Simulation summary

compound & space group & functional & plasma frequency [eV] & rms Fermi velocity [×10⁵ m/s] & resistivity times mean free path [×10⁻¹⁶ Ω m²] & spin polarisation of current [%] \\
\hline
Sr$_{2}$Ru$_{2}$O$_{7}$ & Fd$\bar{3}$m & DFT-r2SCAN & 1.31 & 1.94 & 63.4 & -7 \\